Compound & Space group & System & Theory & Result \\
\hline
tetragonal MgZnSi$_2$P$_4$ & No. 82 & (0 0 1) surface, terminated by half a plane of MgSi over 2 P & DFT (r2SCAN) & average surface energy of the two slab faces 1.21 J m-2; energy of occupied surface states above the valence band maximum 0.17 eV; unoccupied surface-state position below the conduction band edge 0.35 eV; mean surface stress (f$_{xx}$ + f$_{yy}$)/2 (tension positive) 1.6 N/m \\
Sn$_{0.75}$V$_{0.25}$O$_2$ & No. 136 & random substitutional alloy & r²SCAN+U & E$_{mix}$ 24.5 meV/atom; interaction parameter of mixing Ω$_{mix}$ 0.392 eV per shared site; total spin moment per atom 0.08 μB per atom; theoretical density 6.42 g/cm³; excess volume over the linear Vegard interpolation between end members 0.3 % \\